DFT results

pristine Mo(110) compared to a-SiO2 with a surface OH density of 4.1 per nm², initial uptake of MoOCl4 after the inhibitor ethanol (100 Pa; a layer with a one-molecule gap in each cell wherever it stays), 10 Pa precursor partial pressure by transition-state theory on rev-vdW-DF2//r2SCAN+rVV10 (no better than guessing on published processes) (remark: this method missed its lab check on sticking probabilities; first steps on ideal surfaces, not a film's selectivity; one patch of a glass that a learned potential made; the slab has a lower form; this approach missed its lab check on selectivity; uptake on Mo(110) is rough) → log10 of the Mo(110)/SiO2 uptake rate ratio at 250 °C 2.3, log10 of the Mo(110)/SiO2 uptake rate ratio at 400 °C 2.9